Ge2 Ir1 La1 [Immm, #71], (103) face by r2SCAN meta-GGA -> molecular CH4 adsorption energy (DFT, r2SCAN) -0.21 eV
Ca1 Lu1 Pt2 [Fm-3m, #225], (111) face by r2SCAN meta-GGA -> surface energy 1.1 J m⁻²
La2 Ru1 [Pnnm, #58] by DFT (PBE) -> density 6.52 g cm⁻³, formation energy with respect to competing phases 8 meV per atom, atomization energy per atom 5.31 eV atom⁻¹, density of states at the Fermi level 0.40 per eV per atom
Ge: germanium with 2 O added and 1 Ge removed, in charge state −2, structure 96fbc1 by r2SCAN meta-GGA -> energy relative to the starting structure -0.85 eV
BPSe2S2 [C2], Be on B's site by the study of a defect (r2SCAN+rVV10, against HSE06's band edges) -> defect formation energy (DFE) with E_F at the center of the band gap, under defect-favoring growth conditions 0.47 eV
silicon with an initial As concentration of 4×10²⁰ cm⁻³ in the top 42 nm and 1×10¹⁸ cm⁻³ background B, after 0.0014 s of diffusion at 1250 °C and 4 times the interstitial level by r2SCAN solubility by mass action in a pair-diffusion simulation -> active surface dopant concentration N_s 22.9 10¹⁹ cm⁻³
Pd3 Th1 [Pm-3m, #221], (111) face by RPBE -> RPBE-calculated carbon adsorption energy ΔE_C* 3.69 eV, RPBE-calculated oxygen adsorption energy ΔE_O* -0.40 eV, difference in energy of adsorption (C minus O) at the GGA-RPBE level 4.09 eV
α-CsCl [Pm-3m], ion: Cl, by: vacancy, directions: 3 by r2SCAN+rVV10 (on a learned potential's structures, which DFT didn't relax again where its forces were small, with any size correction from that potential's own relaxations) -> migration barrier E_m for 3D Cl diffusion by the vacancy mechanism 0.48 eV